Simulation summary

Crystal & System & Theory & Remark & Result \\
\hline
amorphous Ga2O3 & O atom (bonded to 3 Ga; 3.40 Å from the defect) at an O vacancy holding two H (charge +2; as one H on metal and a hydroxyl; the missing O was bonded to 3 Ga; nearest metals Ga at 1.9 Å, Ga at 2.3 Å, Ga at 2.5 Å, Ga at 2.7 Å and Ga at 2.9 Å) & HSE06 on r²SCAN geometries & such values missed their lab check; a learned potential made the glass & C_Q (e²qQ/h) of ¹⁷O 5.44 MHz \\
amorphous indium gallium zinc oxide with an atomic ratio of In:Ga:Zn = 1:4:1 & O atom (bonded to 2 Ga and 1 Zn at 1.88 to 1.94 Å), defect-free, quenched sample 4 & LAK on r²SCAN geometries & such values missed their lab check; a learned potential made the glass; the sign means little, as η is near 1 & C_Q (e²qQ/h) of ¹⁷O 3.10 MHz \\
a-InGaZnO4 (cooling rate 3 K/ps) & O atom (bonded to 1 In and 3 Zn; 2.92 Å from the defect) at an O vacancy with one H 2.9 Å away (charge -1; as H on metal; the missing O was bonded to 3 In; the metals nearest to the vacant site are In at 1.9 Å, In at 1.9 Å, In at 2.0 Å, Zn at 2.9 Å and Ga at 3.5 Å) & DFT (r2SCAN) & such values missed their lab check; a learned potential made the glass; metals trap two of the electrons, and in HSE06 such forms are almost never as stable as charge +1; includes a lasting rearrangement of the glass & C_Q (e²qQ/h) of ¹⁷O -2.31 MHz; quadrupole asymmetry parameter η 0.78 \\
amorphous indium gallium zinc oxide with an atomic ratio of In:Ga:Zn = 2:3:1 & O atom (bonded to 2 In and 1 Ga; 3.02 Å from the defect) at an O vacancy holding one H (charge -1; as H on metal; the missing O was bonded to 1 In, 1 Ga and 1 Zn; nearest metals In at 1.8 Å, Zn at 2.1 Å, Ga at 2.3 Å, In at 3.2 Å and In at 3.3 Å) & LAK on r²SCAN geometries & such values missed their lab check; a learned potential made the glass; it may ionize in a larger cell; metals trap two of the electrons, and in HSE06 such forms are almost never as stable as charge +1; includes a lasting rearrangement of the glass & C_Q (e²qQ/h) of ¹⁷O 3.29 MHz \\
amorphous indium gallium zinc oxide with an atomic ratio of In:Ga:Zn = 1:1:4 & O atom (bonded to 1 In, 1 Ga and 1 Zn; 3.29 Å from the defect) at an O vacancy (charge +2; the missing O was bonded to 1 Ga and 3 Zn; nearest metals Ga at 1.8 Å, Zn at 2.0 Å, Zn at 2.3 Å, Zn at 2.5 Å and Ga at 2.9 Å) & LAK on r²SCAN geometries & such values missed their lab check; a learned potential made the glass & C_Q (e²qQ/h) of ¹⁷O 4.00 MHz \\
amorphous In2O3 & O atom (bonded to 4 In; 2.88 Å from the defect) at an O vacancy (charge +2; the missing O was bonded to 3 In; nearest metals In at 2.1 Å, In at 2.2 Å, In at 2.4 Å, In at 2.8 Å and In at 3.3 Å) & DFT (r2SCAN) & such values missed their lab check; a learned potential made the glass & C_Q (e²qQ/h) of ¹⁷O 2.61 MHz; quadrupole asymmetry parameter η 0.71 \\
amorphous In-Zn mixed oxide with a molar In-to-Zn ratio of 1:3 & O atom (bonded to 2 In and 1 Zn; 3.26 Å from the defect) at an O vacancy holding one H (charge -1; as H on metal; the missing O was bonded to 3 In and 1 Zn; nearest metals Zn at 1.8 Å, In at 1.9 Å, Zn at 2.0 Å, In at 2.8 Å and In at 3.7 Å) & HSE06 on r²SCAN geometries & such values missed their lab check; a learned potential made the glass; it may ionize in a larger cell; metals trap two of the electrons, and in HSE06 such forms are almost never as stable as charge +1; includes a lasting rearrangement of the glass; the sign means little, as η is near 1 & C_Q (e²qQ/h) of ¹⁷O 2.69 MHz \\
amorphous In-Ga oxide (In:Ga = 1:2) & O atom (bonded to 1 In and 2 Ga; to 1 In and 3 Ga without the defect; 2.28 Å from the defect) at an O vacancy (charge +2; the missing O was bonded to 3 In and 1 Ga; nearest metals Ga at 2.3 Å, In at 2.3 Å, In at 2.4 Å, In at 2.7 Å and Ga at 2.9 Å) & DFT (r2SCAN) & such values missed their lab check; a learned potential made the glass & C_Q (e²qQ/h) of ¹⁷O 6.48 MHz; quadrupole asymmetry parameter η 0.58 \\
amorphous In-Zn mixed oxide with a molar In-to-Zn ratio of 1:1 & O atom (bonded to 4 Zn; 3.69 Å from the defect) at interstitial H (charge -1; as a hydroxyl; nearest metals In at 2.6 Å, Zn at 2.6 Å, In at 2.6 Å, In at 2.9 Å and Zn at 2.9 Å) & DFT (r2SCAN) & such values missed their lab check; a learned potential made the glass; metals trap two of the electrons, and in HSE06 such forms are almost never as stable as charge +1; includes a lasting rearrangement of the glass & C_Q (e²qQ/h) of ¹⁷O -2.87 MHz; quadrupole asymmetry parameter η 0.23 \\
amorphous indium gallium zinc oxide with an atomic ratio of In:Ga:Zn = 2:1:2 & O atom (bonded to 2 In, 1 Ga and 1 Zn; 2.98 Å from the defect) at interstitial H (charge -1; as H on metal; nearest metals Zn at 1.7 Å, Zn at 1.8 Å, In at 3.0 Å, Ga at 3.0 Å and In at 3.2 Å) & LAK on r²SCAN geometries & such values missed their lab check; a learned potential made the glass; usually not the lowest form at this charge & C_Q (e²qQ/h) of ¹⁷O 2.45 MHz \\
amorphous In-Ga-Zn oxide (In:Ga:Zn = 1:2:1) & O atom (bonded to 2 In and 1 Ga; 3.90 Å from the defect) at an O vacancy with one H 3.9 Å away (charge -1; as H on metal; the missing O was bonded to 2 Ga and 1 Zn; the metals nearest to the vacant site are Ga at 1.3 Å, Ga at 2.1 Å, In at 2.1 Å, Ga at 3.3 Å and Ga at 3.4 Å) & LAK on r²SCAN geometries & such values missed their lab check; a learned potential made the glass; metals trap two of the electrons, and in HSE06 such forms are almost never as stable as charge +1 & C_Q (e²qQ/h) of ¹⁷O 5.01 MHz \\
amorphous indium gallium zinc oxide with an atomic ratio of In:Ga:Zn = 2:1:1 & O atom (bonded to 2 In, 1 Ga and 1 Zn at 1.89 to 2.43 Å), defect-free, quenched sample 8 & r²SCAN with semicore states & such values missed their lab check; a learned potential made the glass & C_Q (e²qQ/h) of ¹⁷O -2.91 MHz \\